First-principles data

r2SCAN run on 3C-SiC (F-43m, no. 216), K-on-C substitution finished: r_min(K–Si), charge state q = +4 = 2.58 Å, potassium displacement from the lattice site in the +4 charge state = 0.05 Å, r_min(K–Si), charge state q = +3 = 2.61 Å, potassium displacement from the lattice site in the +3 charge state = 0.06 Å, r_min(K–Si), charge state q = +2 = 2.62 Å, potassium displacement from the lattice site in the +2 charge state = 0.06 Å